## GeS₂ (Pc, no. 7), B substitutional on Ge (BGe) (site 5 of 6), 1-in-12 replacement
PBEsol results
total magnetic moment per cell: 1 Bohr magnetons
largest single-site spin moment (m_max): 0.154 Bohr magnetons

## RbTlS₅ (Cm, no. 8), Cl substitutional on S (ClS) (site 3 of 3), 1-in-20 replacement
PBEsol results
total magnetic moment per cell: 1 Bohr magnetons
largest single-site spin moment (m_max): 0.161 Bohr magnetons

## Nb₂WReSe₈ (Pmm2, no. 25), Ta substitutional on Re (TaRe), 1-in-4 replacement
r²SCAN results
remark: doubtful
total magnetic moment per cell: 6.467 Bohr magnetons

## Ga7As6Sb (Cm), neutral Ga vacancy (site 2 of 7), 42-atom cell
PBEsol results
remark: doubtful
total magnetic moment per cell: 0.242 Bohr magnetons
largest single-site spin moment (m_max): 0.029 Bohr magnetons

## Cd₇Se₃Te₄ (R3m, no. 160), Bi substitutional on Te (BiTe) (site 2 of 4), 1-in-12 replacement
MS-PBEl results
remark: doubtful: the moment doesn't fit the electron count, so bands are partly filled on this k-mesh
total magnetic moment per cell: 0.556 Bohr magnetons
largest single-site spin moment (m_max): 0.120 Bohr magnetons

## rhombohedral GeTe, Ti substitutional on Ge (TiGe), 1-in-16 replacement
r²SCAN results
total magnetic moment per cell: 2 Bohr magnetons

## ordered Ga₀.₄Al₀.₆N (R3m, no. 160), neutral Ga-site vacancy (VGa) (site 1 of 2), supercell of 40 atoms
N12 results
total magnetic moment per cell: 3.001 Bohr magnetons
largest single-site spin moment (m_max): 0.542 Bohr magnetons

## Ti₂Si₅C₇ (R3m, no. 160), P substitutional on Si (PSi) (site 2 of 5), 20% P doping
BLYP results
remark: doubtful: the moment doesn't fit the electron count, so bands are partly filled on this k-mesh
total magnetic moment per cell: 0.705 Bohr magnetons
largest single-site spin moment (m_max): 0.404 Bohr magnetons

## Zn₂PN₃ (Cmc2₁, no. 36), Se substitutional on P (SeP), 1-in-6 replacement
PBEsol results
total magnetic moment per cell: 1 Bohr magnetons
largest single-site spin moment (m_max): 0.319 Bohr magnetons

## akimotoite (MgSiO₃), As substitutional on Si (AsSi), 1-in-8 replacement
PBEsol results
total magnetic moment per cell: 1 Bohr magnetons
largest single-site spin moment (m_max): 0.228 Bohr magnetons

## Ca₄IrO₆ (R-3c, no. 167), Cd substitutional on Ir (CdIr), 1-in-4 replacement
r²SCAN results
total magnetic moment per cell: 5 Bohr magnetons
largest single-site spin moment (m_max): 0.873 Bohr magnetons

## MgCd₅Se₂Te₄ (P3m1, no. 156), Sb substitutional on Te (SbTe) (site 3 of 4), 1-in-12 replacement
r2SCAN+rVV10 results
remark: doubtful: the moment doesn't fit the electron count, so bands are partly filled on this k-mesh
total magnetic moment per cell: 0.556 Bohr magnetons
largest single-site spin moment (m_max): 0.175 Bohr magnetons

## Ba₂FeNbO₆ (Fm-3m, no. 225), Ta substitutional on Nb (TaNb), 1-in-4 replacement
N12 results
remark: not the ground state
total magnetic moment per cell: 20 Bohr magnetons
largest single-site spin moment (m_max): 3.870 Bohr magnetons

## MgNi₂O₅ (C222₁, no. 20), neutral interstitial Mg (Mgᵢ), supercell of 32 atoms
HLE16 results
remark: doubtful: the moment doesn't fit the electron count, so bands are partly filled on this k-mesh
total magnetic moment per cell: 3.335 Bohr magnetons
largest single-site spin moment (m_max): 1.049 Bohr magnetons

## MgGeO₃ ilmenite, Ru substitutional on Ge (RuGe), 25% Ru doping
r2SCAN+SOC results
total magnetic moment per cell: 1.993 Bohr magnetons
largest single-site spin moment (m_max): 1.550 Bohr magnetons
largest magnitude of the atomic orbital moment μ_L: 0.023 Bohr magnetons

## In2GaAl4P7 (Cm), neutral In vacancy (site 1 of 2), 28-atom cell
LDA results
remark: doubtful
total magnetic moment per cell: 0.959 Bohr magnetons

## Na₂LaBiTe₄ (P2/m, no. 10), Zr substitutional on La (ZrLa), 1-in-4 replacement
optPBE-vdW results
remark: doubtful: the moment doesn't fit the electron count, so bands are partly filled on this k-mesh
total magnetic moment per cell: 0.787 Bohr magnetons
largest single-site spin moment (m_max): 0.432 Bohr magnetons

## NiRhF6 (R-3), Mg substituting for Ni, 1 in 4
r²SCAN results
total magnetic moment per cell: 10 Bohr magnetons
largest single-site spin moment (m_max): 1.804 Bohr magnetons

## RaB2PbO6 (R-3), Zn substituting for B, 1 in 8
r2SCAN+rVV10 results
total magnetic moment per cell: 1 Bohr magnetons
largest single-site spin moment (m_max): 0.204 Bohr magnetons

## Sn5S8Se2 (P-3m1), Br substituting for S (site 3 of 4), 1 in 24
LDA results
remark: doubtful
total magnetic moment per cell: 0.006 Bohr magnetons
largest single-site spin moment (m_max): 0.000 Bohr magnetons

## Ca₂Nb₂O₇ (Fd-3m, no. 227), Fe substitutional on Nb (FeNb), 1-in-8 replacement
GAM results
remark: doubtful: the moment doesn't fit the electron count, so bands are partly filled on this k-mesh
total magnetic moment per cell: 3.335 Bohr magnetons
largest single-site spin moment (m_max): 2.736 Bohr magnetons

## Ga₆AlAs₄Sb₃ (Cm, no. 8), neutral Ga-on-As antisite defect (GaAs) (site 1 of 4), supercell of 42 atoms
r²SCAN results
remark: doubtful: the moment doesn't fit the electron count, so bands are partly filled on this k-mesh
total magnetic moment per cell: 0.629 Bohr magnetons
largest single-site spin moment (m_max): 0.071 Bohr magnetons

## Ga₃NPAs (P3m1, no. 156), neutral As-site vacancy (VAs) (site 1 of 2), supercell of 36 atoms
LDA results
remark: doubtful
total magnetic moment per cell: 0.963 Bohr magnetons

## MgCd₄Zn₃S₈ (Pm, no. 6), neutral Cd-site vacancy (VCd) (site 4 of 4), supercell of 32 atoms
r2SCAN+D3(BJ)-ATM results
remark: doubtful: the moment doesn't fit the electron count, so bands are partly filled on this k-mesh
total magnetic moment per cell: 1.858 Bohr magnetons
largest single-site spin moment (m_max): 0.324 Bohr magnetons

## Ba₂LaRuO₆ (P-1, no. 2), neutral La-on-Ba antisite defect (LaBa), supercell of 30 atoms
r2SCAN+rVV10 results
remark: not the ground state
total magnetic moment per cell: 8 Bohr magnetons
largest single-site spin moment (m_max): 1.664 Bohr magnetons

## KInTe₂ (I4/mcm, no. 140), neutral Te-on-In antisite defect (TeIn), supercell of 32 atoms
mBEEF results
total magnetic moment per cell: 0.996 Bohr magnetons
largest single-site spin moment (m_max): 0.252 Bohr magnetons

## cubic AlN (F-43m, no. 216), Ru substitutional on Al (RuAl), 12.5% Ru doping
PBEsol results
total magnetic moment per cell: 0.998 Bohr magnetons
largest single-site spin moment (m_max): 0.453 Bohr magnetons

## KAgCO3 (Pcca), neutral O interstitial, 24-atom cell
EV93 results
total magnetic moment per cell: 1.998 Bohr magnetons
largest single-site spin moment (m_max): 0.679 Bohr magnetons

## Ge₂As₂Te₅ (P-3m1, no. 164), Nb substitutional on As (NbAs), 1-in-8 replacement
HLE17 results
total magnetic moment per cell: 2 Bohr magnetons
largest single-site spin moment (m_max): 1.663 Bohr magnetons

## Sr₃Ca₃As₄P₂ (P-62m, no. 189), Sn substitutional on P (SnP), 1-in-6 replacement
vdW-DF2 results
remark: doubtful
total magnetic moment per cell: 0.496 Bohr magnetons
largest single-site spin moment (m_max): 0.097 Bohr magnetons

## BiTaO₄ (P-1, no. 2), Zr substitutional on Ta (ZrTa) (site 2 of 2), 1-in-4 replacement
SOGGA11 results
remark: doubtful: the moment doesn't fit the electron count, so bands are partly filled on this k-mesh
total magnetic moment per cell: 0.848 Bohr magnetons
largest single-site spin moment (m_max): 0.158 Bohr magnetons

## AgC₄N₃ (Ima2, no. 46), As substitutional on C (AsC) (site 3 of 3), 1-in-32 replacement
r²SCAN results
total magnetic moment per cell: 1 Bohr magnetons
largest single-site spin moment (m_max): 0.369 Bohr magnetons